Calculated properties

Compound	Symmetry	System	Functional	Remark	Result
HfGeSi₂O₈	Cmm2	-	SevenNet-0 (machine-learned potential)	-	average volume per atom 9.6 Å³ per atom
FeVO4	I-4m2	Zr substituting for V, 1 in 4	r2SCAN	doubtful: the cell isn't fully relaxed	total spin moment per cell 0.142 μB; maximum local spin moment 3.612 μB
ZnCu3Sn3SiP8	C2	-	PET-MAD-S 1.6 (machine-learned potential)	-	modulus of rigidity (Hill average) 27.42 GPa; VRH Young's modulus 73.40 GPa; highest Gamma-point phonon wavenumber of the calculated cell 403.3 1/cm; ΔH_mix relative to Zn₄Sn₃SiP₈ (C2) and Cu₄Sn₃SiP₈ (C2) 10.80 meV atom⁻¹; Poisson's ratio (Voigt–Reuss–Hill average) 0.338; longitudinal sound speed in the polycrystalline material 5.004 km/s
SrAgAl₃Ga₃	P4mm	-	PET-OMAD-S (machine-learned potential)	-	transverse elastic wave velocity in the polycrystal 1.969 km/s; elastic Debye temperature θD 243.0 K